Calculated properties

crystal & symmetry & case & method & remark & result \\
\hline
β-Si3N4 & P63/m & interstitial hydrogen atom (H_i), net spin 0 μB at charge +1 and 1 μB at charge 0, in a metastable form at charge 0 & DD-r2SCAN & one charge is never the lowest (negative U) & transition level above valence band (+1/0) 5.85 eV; transition level below conduction band (+1/0) 1.10 eV \\
ZrSiO4 & I41/amd & interstitial W & G₀W₀@r2SCAN + r2SCAN relaxation energies & a lower state may be missing; spin-orbit coupling matters here, and is left out; less sure for a partly filled d or f shell; an unsure finite-size correction; the host's gap may be too narrow; not converged with the cell's size; not checked against measurements & transition level above valence band (+6/+5) 1.53 eV \\
C & Fd-3m & hafnium on a lattice site (Hf_C) & DD-RSH-CAM & not converged with the cell's size; spin-orbit coupling matters here, and is left out; less sure for a partly filled d or f shell & transition level above valence band (0/-1) 5.08 eV; transition level below conduction band (0/-1) 0.48 eV \\
w-AlN & - & manganese substituting for aluminum (Mn_Al), in its lowest form at each charge & DFT-HSE06 & not checked against measurements & transition level above valence band (+1/0) 1.32 eV; pressure coefficient of the transition level's height above the valence band (+1/0) 13 meV/GPa; pressure coefficient of the transition level's depth below the conduction band (+1/0) 31 meV/GPa \\
phosphorus adatom on free-standing monolayer hexagonal BN & - & - & rev-vdW-DF2 & such values missed their lab check & transition level above valence band (+1/0) 0.22 eV; transition level relative to the vacuum level (+1/0) -5.75 eV; transition level above valence band (0/-1) 2.98 eV; transition level relative to the vacuum level (0/-1) -2.99 eV \\
tetragonal PbTiO3 & P4mm & molybdenum substituting for titanium (Mo_Ti) & DD-RSH-CAM & less sure for a partly filled d or f shell & transition level above valence band (+2/+1) 1.53 eV; transition level below conduction band (+2/+1) 2.35 eV; transition level above valence band (+1/0) 2.48 eV; transition level below conduction band (+1/0) 1.40 eV \\
N_O in a-InGaZnO4 (cooling rate 3 K/ps) & - & at an O site originally bonded to Ga at 1.89 Å, Ga at 1.89 Å, Ga at 1.92 Å & DFT-HSE06 & a learned potential made the glass; not checked against measurements, and a related check on crystals missed; one site in one model; includes a lasting rearrangement of the glass & transition level above valence band (+1/-1) 1.75 eV \\
zinc blende AlAs & - & interstitial oxygen atom (O_i) & r2SCAN with HSE06 band edges & a lower state may be missing & transition level above valence band (0/-2) 1.05 eV; transition level below conduction band (0/-2) 1.03 eV \\
Ge_Se defect in a free-standing InSe monolayer & - & - & r2SCAN+rVV10 & such values missed their lab check & transition level above valence band (0/-1) 1.50 eV; transition level below conduction band (0/-1) 0.57 eV; transition level relative to the vacuum level (0/-1) -4.76 eV; transition level above valence band (-1/-2) 2.34 eV; transition level below conduction band (-1/-2) -0.26 eV; transition level relative to the vacuum level (-1/-2) -3.93 eV \\
Cd_Ga defect in a free-standing GaSe monolayer & - & - & rev-vdW-DF2 & such values missed their lab check & transition level above valence band (+1/0) -0.06 eV; transition level below conduction band (+1/0) 1.93 eV; transition level relative to the vacuum level (+1/0) -6.08 eV; transition level above valence band (0/-1) 0.71 eV; transition level below conduction band (0/-1) 1.16 eV; transition level relative to the vacuum level (0/-1) -5.31 eV \\
Si adatom defect in free-standing monolayer MoSe2 (2H phase) & - & - & dielectric-dependent range-separated hybrid r2SCAN & such values missed their lab check & transition level above valence band (+2/+1) 0.59 eV; transition level below conduction band (+2/+1) 1.85 eV; transition level relative to the vacuum level (+2/+1) -5.40 eV \\
monoclinic ZrO2 & P21/c & interstitial molybdenum atom (Mo_i) & DD-RSH-CAM & a lower state may be missing; less sure for a partly filled d or f shell; an unsure finite-size correction; this method missed its lab check & transition level above valence band (+6/+5) 1.07 eV; transition level below conduction band (+6/+5) 5.22 eV \\
wurtzite BeO & P63mc & vacancy of Be, in its lowest form at each charge & HSEsol & not checked against measurements & transition level above valence band (-1/-2) 2.38 eV; pressure coefficient of the transition level's height above the valence band (-1/-2) 12 meV/GPa; pressure coefficient of the transition level's depth below the conduction band (-1/-2) 37 meV/GPa \\
B-Nb2O5 & C2/c & titanium substituting for niobium (Ti_Nb) & DFT-HSE06 & less sure for a partly filled d or f shell; the host's gap is unsure; this method missed its lab check & transition level above valence band (+3/+2) 0.97 eV; transition level below conduction band (+3/+2) 3.20 eV; transition level above valence band (+2/-1) 1.25 eV; transition level below conduction band (+2/-1) 2.92 eV \\
I adatom defect in free-standing monolayer WSe2 (2H phase) & - & - & DFT-HSE06 & such values missed their lab check & transition level above valence band (+1/0) -0.27 eV; transition level below conduction band (+1/0) 2.35 eV; transition level relative to the vacuum level (+1/0) -5.75 eV; transition level above valence band (0/-1) 1.09 eV; transition level below conduction band (0/-1) 0.98 eV; transition level relative to the vacuum level (0/-1) -4.38 eV \\
S-substitutional B in freestanding ML 2H-MoS2 & - & - & r2SCAN+rVV10 & such values missed their lab check & transition level above valence band (+1/0) -0.22 eV; transition level below conduction band (+1/0) 1.99 eV; transition level relative to the vacuum level (+1/0) -6.38 eV; transition level above valence band (0/-1) 0.72 eV; transition level below conduction band (0/-1) 1.05 eV; transition level relative to the vacuum level (0/-1) -5.44 eV \\
beta-Ga2O3 & C2/m & C on O's site next to Ti on Ga's site, in its lowest form at each charge & DFT-HSE06 & its two charges lie on unlike sites or axes; not checked against measurements & transition level above valence band (+1/-1) 3.24 eV; pressure coefficient of the transition level's height above the valence band (+1/-1) 12 meV/GPa; pressure coefficient of the transition level's depth below the conduction band (+1/-1) 34 meV/GPa \\
O interstitial in amorphous In-Ga-O (In:Ga = 1:2) & - & at a site where it rests at charge 0 as a peroxide ion, with O bonded to Ga at 1.88 Å, Ga at 2.12 Å, and O bonded to Ga at 2.00 Å, Ga at 2.01 Å & DFT-r2SCAN & a learned potential made the glass; not checked against measurements, and a related check on crystals missed; one site in one model; includes a lasting rearrangement of the glass & transition level above valence band (0/-2) 0.64 eV \\
3C-SiC & - & interstitial silver atom (Ag_i) & HSE06 + a hydrogenic model with r2SCAN's band mass & a lower state may be missing; less sure for a partly filled d or f shell; this method missed its lab check & transition level above valence band (+1/0) 2.19 eV; transition level below conduction band (+1/0) 0.04 eV \\
alpha-quartz SiO2 & P3221 & Se on O's site & r2SCAN with HSE06 band edges & the host's gap may be too narrow; the carriers probably lie mostly on the host's atoms & transition level above valence band (+1/0) 2.18 eV; transition level below conduction band (+1/0) 5.61 eV \\
S-substitutional Co in freestanding ML 2H-WS2 & - & - & r2SCAN+rVV10 & such values missed their lab check & transition level above valence band (+1/0) 0.42 eV; transition level below conduction band (+1/0) 1.55 eV; transition level relative to the vacuum level (+1/0) -5.53 eV; transition level above valence band (0/-1) 1.88 eV; transition level below conduction band (0/-1) 0.09 eV; transition level relative to the vacuum level (0/-1) -4.07 eV \\
diamond cubic Si & - & arsenic–selenium complex (As_Si–Se_Si), net spin 0 μB at charge +1 and 1 μB at charge 0 & DD-r2SCAN & - & transition level above valence band (+1/0) 0.93 eV; transition level below conduction band (+1/0) 0.22 eV \\
monoclinic As2Se3 & - & bromine substituting for selenium (Br_Se), on the 4e site with 2 As neighbours at a mean 2.43 Å & DD-RSH-CAM & this method missed its lab check & transition level above valence band (+1/0) 1.16 eV; transition level below conduction band (+1/0) 1.02 eV; transition level above valence band (0/-1) 1.44 eV; transition level below conduction band (0/-1) 0.75 eV \\
ordered Hf0.5Zr0.5O2 & Pc & aluminum–fluorine complex (Al_Hf–F_O), an ordered alloy, in its lowest form at each charge & DFT-r2SCAN & one charge would lose its carrier to a band; not checked against measurements & transition level above valence band (-1/-2) 4.65 eV; pressure coefficient of the transition level's height above the valence band (-1/-2) 17 meV/GPa; pressure coefficient of the transition level's depth below the conduction band (-1/-2) -4 meV/GPa \\